First-principles data

Within HSE06+D3(BJ), TiSe$_2$ [P6$_3$mc, #186] ((0001) in-plane biaxial strain of -2%) is found to have a density of states N(E) averaged over approximately E$_F$ ± 0.2 eV of 0.183 states/eV per atom. MoRh$_3$Co$_2$ [P-6m2, #187] was studied in HLE17, where its density of states N(E) averaged over approximately E$_F$ ± 0.2 eV equals 0.858 states/eV per atom, its spin polarization ratio near the Fermi energy equals -29.50 % and its max. atomic spin moment m$_s$ equals 1.930 Bohr magnetons. BaVNiP$_2$ [I-4m2, #119] ((001) in-plane biaxial strain of -1%) was studied in SCAN, where its density of states N(E) averaged over approximately E$_F$ ± 0.2 eV equals 0.346 states/eV per atom, its spin polarization ratio near the Fermi energy equals 51.54 % and its max. atomic spin moment m$_s$ equals 1.227 Bohr magnetons. WNb2S4Se2 [P3m1] was studied in DFT-r2SCAN, where its density of states N(E) averaged over approximately E$_F$ ± 0.2 eV equals 0.652 states/eV per atom. Within DFT (LDA), Cu$_6$SbSn [P-6m2, #187] is found to have a density of states N(E) averaged over approximately E$_F$ ± 0.2 eV of 0.243 states/eV per atom. SnS [P63/mmc] was studied in DFT-r2SCAN, where its density of states N(E) averaged over approximately E$_F$ ± 0.2 eV equals 0.140 states/eV per atom and its total energy with respect to the Imm2 structure equals 113.2 meV atom⁻¹. Cu$_3$SbSe$_4$ [I-42m, #121] was studied in DFT-PBEsol, where its density of states N(E) averaged over approximately E$_F$ ± 0.2 eV equals 0.330 states/eV per atom. Ge$_3$Sn$_4$ [P-3m1, #164] was studied in BEEF-vdW, where its density of states N(E) averaged over approximately E$_F$ ± 0.2 eV equals 0.509 states/eV per atom.